Task: estimate the optB86b-vdW result for Nb5Ge3 (space group I4/mcm).
Answer: net magnetic moment μ 0.00 Bohr magnetons per atom

In experiments on NaF (Fm-3m), the zone-centre LO phonon is 418 cm⁻¹ (cubic).
Q: What does GGA-PBEsol give for rock-salt sodium fluoride (space group Fm3̄m)?
A: The NAC-corrected ω_max at Γ is 401 cm-1 and the zone-center LO phonon frequency is 401 cm-1.